Crystal; Symmetry; System; Theory; Remark; Result; observed
junction between SrZrO₃ and BaTiO₃ on SrZrO₃(001); -; -; a dielectric-dependent hybrid with spin–orbit coupling; -; "hole barrier from the first layer into the second -0.964 eV; calculated first layer's gap 5.93 eV; calculated second layer's gap 3.01 eV"; -
BiInO₃(100)/cubic ZnS(100) interface; -; -; r²SCAN+rVV10; -; "work of separation 1.04 J/m²; shortest distance across 1.91 Å; interface dipole -1.45 eV"; -
Ba₂ZrO₄(001)/InP(100) heterostructure; -; -; r²SCAN+rVV10 with HSE06 band edges; -; "valence offset (film less substrate) -1.81 eV; conduction offset (film less substrate) 1.42 eV"; -
Ba₂ZnN₂(101)/CaGa₂As₂(112̄0) heterostructure; -; -; r²SCAN+rVV10 with HSE06 band edges; -; "valence offset (film less substrate) -0.562 eV; conduction offset (film less substrate) 0.219 eV"; -
monolayer α-In2Se3 (octahedral In down) on PtTe; -; -; r²SCAN+rVV10 with HSE06 band edges; this method failed a lab check: a barrier's change between two contacts, against spectra; "electron barrier -0.196 eV; hole barrier 1.73 eV"; -
c-BN(110)/MgTi₂O₅(001) interface; -; -; r²SCAN+rVV10; -; "work of separation 1.85 J/m²; shortest distance across 1.48 Å; interface dipole 1.99 eV"; -
Pbcn V2C(111) on Fm-3m Cu(100), fit 4; -; -; r²SCAN+rVV10; -; "work of separation 3.49 J/m²; shortest distance across 2.08 Å; contact potential -0.827 eV"; -
Mo₂B(001)/GaP(110) interface, fit 2; -; -; r²SCAN+rVV10; -; "shortest distance across 2.36 Å; interface dipole 0.120 eV"; -
hexagonal Si₃N₄(101̄0)/K₂SO₄(001) interface; -; -; r²SCAN+rVV10; -; "work of separation 1.45 J/m²; shortest distance across 1.82 Å; interface dipole 5.17 eV"; -
ThOSe(001)/Si(100) heterostructure; -; -; r²SCAN+rVV10 with HSE06 band edges; -; "valence offset (film less substrate) -0.675 eV; conduction offset (film less substrate) -0.479 eV"; -
Im-3m Ta(110) on P2/c MgWO4(010); -; -; r²SCAN+rVV10; this method failed a lab check: work of separation; work of separation 1.68 J/m²; -
RbNdO₂(101̄4)/InGaP₂(112) [zincblende (110)] heterostructure; -; -; r²SCAN+rVV10 with HSE06 band edges; 4f levels left out; "valence offset (film less substrate) -1.31 eV; conduction offset (film less substrate) 1.70 eV"; -
Sn(100)/PdSb₂(110) interface; -; -; r²SCAN+rVV10; -; "work of separation 1.53 J/m²; shortest distance across 2.65 Å; contact potential -0.359 eV"; -
amorphous SiO₂–HfO₂ dielectric stack incorporating a layer of Nb–Ge–O with cation fractions of 75% Nb and 25% Ge; -; -; DFT-r2SCAN; a learned potential made the glass; "threshold shift -0.160 V; added thickness 3.22 Å; energy per cation from its crystalline oxide 0.102 eV"; -
P-6m2 ZrTe(11-20) on P3121 BaZnO2(10-10); -; -; r²SCAN+rVV10; this method failed a lab check: work of separation; work of separation 2.27 J/m²; -
LaZn₅(0001)/Cu(111) interface; -; -; r²SCAN+rVV10; -; "work of separation 2.95 J/m²; shortest distance across 2.32 Å; contact potential -0.108 eV"; -
Nb₂O₅(111)/La₂SiO₅(100) interface; -; -; r²SCAN+rVV10; -; "work of separation 1.40 J/m²; shortest distance across 2.02 Å; interface dipole 1.60 eV"; -
Y₂C(101̄4)/hexagonal Si₃N₄(101̄0) interface; -; -; r²SCAN+rVV10; -; "shortest distance across 1.83 Å; interface dipole -2.35 eV"; -
TaN(101̄0) [P6̄m2]/Ni₃Se₂(101̄1) interface; -; -; r²SCAN+rVV10; -; "work of separation 1.18 J/m²; shortest distance across 2.01 Å; contact potential 0.735 eV"; -
SnWO₄(110)/MgCN₂(011̄2) interface; -; -; r²SCAN+rVV10; -; "work of separation 0.508 J/m²; shortest distance across 2.05 Å; interface dipole -0.0155 eV"; -
Mn₂Fe₃Ga₃ intermetallic; Pmmm, No. 47; -; DFT-r2SCAN; -; volume 13 Å³ per atom; -
Ba₃As₁₄(010)/BaSnO₃(110) interface; -; -; r²SCAN+rVV10; -; "work of separation 0.921 J/m²; shortest distance across 1.90 Å; interface dipole 0.551 eV"; -
Cr₃C₂(001)/BaSrTi₂O₆(110) [perovskite (100)] interface; -; -; r²SCAN+rVV10 with HSE06 band edges; this method failed a lab check: a barrier's change between two metals on one substrate; "electron barrier 0.290 eV; hole barrier 3.02 eV"; -
junction between CdSe and ZnTe on InP(110); -; -; HSE06 with spin–orbit coupling; -; "electron barrier from the first layer into the second 1.53 eV; hole barrier from the first layer into the second -0.852 eV; calculated first layer's gap 1.30 eV; calculated second layer's gap 1.97 eV"; "the interface of ZnTe with CdSe: valence band offset 0.64 eV (in size); the interface of ZnTe with CdSe (zincblende): conduction band offset 1.22 eV (in size, film, type II alignment, x-ray photoelectron spectroscopy)"
HfS₂(0001)/InGaP₂(100) [zincblende (110)] interface; -; -; r²SCAN+rVV10; -; "work of separation 0.247 J/m²; shortest distance across 3.14 Å; interface dipole 0.119 eV"; -
bilayer with MoSeTe on top of Mo₀.₅W₀.₅Se₂; -; -; HSE06 with r²SCAN's spin-orbit shift; -; "calculated lower sheet's gap 1.76 eV; calculated upper sheet's gap 1.59 eV"; -
a-SiO₂ with an Au₃Zn metal gate; -; -; DFT-r2SCAN; a learned potential made the glass; "effective work function 4.42 eV; work function of the parted electrode 4.73 eV; unrelaxed work of separation 0.178 J/m²"; -
a-P₀.₈La₀.₂O₂.₃ on 4H-SiC; -; -; dielectric-dependent PBE0; a learned potential made the glass; calculated insulator gap 9.03 eV; -
KMgF₃(100)/orthorhombic BaTiO₃(100) heterostructure; -; -; r²SCAN+rVV10 with HSE06 band edges; -; "valence offset (film less substrate) -3.90 eV; conduction offset (film less substrate) 2.38 eV"; -
lithium neptunium antimonide LiNpSb₂; P4/nmm, No. 129; (001) surface; DFT-r2SCAN; -; work function 2.3 eV; -
Pt₂B(0001)/TiSi₂(111) [Fddd] interface; -; -; r²SCAN+rVV10; -; "work of separation 3.38 J/m²; shortest distance across 2.27 Å; contact potential 0.838 eV"; -
ZnCl₂(100)/SrS₂(100) interface; -; -; r²SCAN+rVV10; -; "work of separation 1.01 J/m²; shortest distance across 2.25 Å; interface dipole 0.563 eV"; -